DFT results

When GaSiO3 [P-31m] is calculated with PBEsol+D3(BJ), the E_form is -2.21 eV atom⁻¹.
When CaCd2In [Fm-3m] is calculated with DFT-LDA (remark: doubtful: it includes the strain energy of another functional's geometry), the E_form is -0.31 eV atom⁻¹.
When Rb2Mg2H4ClF [I4/mmm] is calculated with HSE06 hybrid DFT (remark: doubtful: it includes the strain energy of another functional's geometry), the E_form is -1.00 eV atom⁻¹.
We ran GGA-PBEsol on Ca2AgSn [P4/mmm] and found that its E_form is -0.51 eV atom⁻¹.
When Y2PtZn [Amm2] is calculated with r²SCAN+SOC, the E_form is -0.88 eV atom⁻¹.
We ran r2SCAN meta-GGA on BaAg2SnS2Se2 [C2] and found that its E_form is -0.91 eV atom⁻¹.
When ordered Hf0.5Ti1.5Zr2N [Fmmm] is calculated with optB86b-vdW (remark: doubtful: it includes the strain energy of another functional's geometry), the E_form is -0.79 eV atom⁻¹.
When MgCd3Te4 [P3m1] is calculated with PET-OMat-S (machine-learned potential), the E_form is -0.57 eV atom⁻¹.
We ran GGA-PBEsol on LaRhIn5 [P4/mmm] and found that its E_form is -0.50 eV atom⁻¹.
When ordered InP0.25As0.25Sb0.5 [P-4m2] is calculated with HSE06 hybrid DFT, the E_form is -0.25 eV atom⁻¹.
When Ag2Sb [Fm-3m] is calculated with SevenNet-l3i5 (machine-learned potential), the E_form is 0.11 eV atom⁻¹.
When NaSrZnBi [F-43m] is calculated with r2SCAN meta-GGA, the E_form is -0.48 eV atom⁻¹.